First-principles data

According to DFT-r2SCAN, V<sub>3</sub>W<sub>2</sub>Ru [P4/mmm, tetragonal] has a volume-normalised absorption cross-section of a small spherical particle in water over 400–700 nm of 9.4 μm²/μm³ and a volume-normalised absorption cross-section of a small spherical particle in water over 700–1350 nm of 3.8 μm²/μm³.
According to DFT-r2SCAN, Ba<sub>2</sub>InAl [Imm2, orthorhombic] has a volume-normalised absorption cross-section of a small spherical particle in water over 400–700 nm of 17 μm²/μm³ and a volume-normalised absorption cross-section of a small spherical particle in water over 700–1350 nm of 6.8 μm²/μm³.
According to DFT-r2SCAN, Zr<sub>4</sub>C<sub>3</sub> [C2/m, monoclinic] has a volume-normalised absorption cross-section of a small spherical particle in water over 400–700 nm of 14 μm²/μm³ and a volume-normalised absorption cross-section of a small spherical particle in water over 700–1350 nm of 6.8 μm²/μm³.
According to DFT-r2SCAN, Zr<sub>5</sub>Ge<sub>3</sub>N [P6<sub>3</sub>/mcm, hexagonal] has a volume-normalised absorption cross-section of a small spherical particle in water over 400–700 nm of 11 μm²/μm³ and a volume-normalised absorption cross-section of a small spherical particle in water over 700–1350 nm of 5.6 μm²/μm³.
At the DFT-r2SCAN level, Mg5Pd4Al4 [I4/m] shows a volume-normalised absorption cross-section of a small spherical particle in water over 400–700 nm of 15 μm²/μm³ and a volume-normalised absorption cross-section of a small spherical particle in water over 700–1350 nm of 2.8 μm²/μm³.
According to DFT-r2SCAN, Y<sub>2</sub>ScZrN<sub>4</sub> [P2/m, monoclinic] has a volume-normalised absorption cross-section of a small spherical particle in water over 400–700 nm of 4.3 μm²/μm³ and a volume-normalised absorption cross-section of a small spherical particle in water over 700–1350 nm of 34 μm²/μm³.
At the DFT-r2SCAN level, Ca<sub>3</sub>ZnIn<sub>3</sub>Ge<sub>2</sub> [P-62m, hexagonal] shows a volume-normalised absorption cross-section of a small spherical particle in water over 400–700 nm of 13 μm²/μm³ and a volume-normalised absorption cross-section of a small spherical particle in water over 700–1350 nm of 3.5 μm²/μm³.
At the DFT-r2SCAN level, HfNbN [P3m1, trigonal] shows a volume-normalised absorption cross-section of a small spherical particle in water over 400–700 nm of 13 μm²/μm³ and a volume-normalised absorption cross-section of a small spherical particle in water over 700–1350 nm of 4.5 μm²/μm³.
At the DFT-r2SCAN level, Sc<sub>5</sub>Pd<sub>6</sub>Zn [Immm, orthorhombic] shows a volume-normalised absorption cross-section of a small spherical particle in water over 400–700 nm of 30 μm²/μm³ and a volume-normalised absorption cross-section of a small spherical particle in water over 700–1350 nm of 5.3 μm²/μm³.
At the r2SCAN+rVV10 level, BaPtBiSb [Cmcm, orthorhombic] shows a volume-normalised absorption cross-section of a small spherical particle in water over 400–700 nm of 21 μm²/μm³ and a volume-normalised absorption cross-section of a small spherical particle in water over 700–1350 nm of 7.4 μm²/μm³.
At the DFT-r2SCAN level, MgAg2Zn3 [C2/m] shows a volume-normalised absorption cross-section of a small spherical particle in water over 400–700 nm of 10 μm²/μm³ and a volume-normalised absorption cross-section of a small spherical particle in water over 700–1350 nm of 2.4 μm²/μm³.
According to DFT-r2SCAN, WMoNiB2 [Imm2] has a volume-normalised absorption cross-section of a small spherical particle in water over 400–700 nm of 11 μm²/μm³ and a volume-normalised absorption cross-section of a small spherical particle in water over 700–1350 nm of 4.3 μm²/μm³.
At the DFT-r2SCAN level, Zr2Pt9Bi [P4/mmm] shows a volume-normalised absorption cross-section of a small spherical particle in water over 400–700 nm of 7.6 μm²/μm³ and a volume-normalised absorption cross-section of a small spherical particle in water over 700–1350 nm of 2.4 μm²/μm³.
According to DFT-r2SCAN, VW<sub>7</sub> [P4/mmm, tetragonal] has a volume-normalised absorption cross-section of a small spherical particle in water over 400–700 nm of 11 μm²/μm³ and a volume-normalised absorption cross-section of a small spherical particle in water over 700–1350 nm of 4.4 μm²/μm³.
At the DFT-r2SCAN level, Ag<sub>4</sub>Si [P-42<sub>1</sub>c, tetragonal] shows a volume-normalised absorption cross-section of a small spherical particle in water over 400–700 nm of 11 μm²/μm³ and a volume-normalised absorption cross-section of a small spherical particle in water over 700–1350 nm of 2.5 μm²/μm³.
According to DFT-r2SCAN, Mn<sub>3</sub>Ru<sub>4</sub>Ga [Pmmm, orthorhombic] has a volume-normalised absorption cross-section of a small spherical particle in water over 400–700 nm of 9.7 μm²/μm³ and a volume-normalised absorption cross-section of a small spherical particle in water over 700–1350 nm of 4.1 μm²/μm³.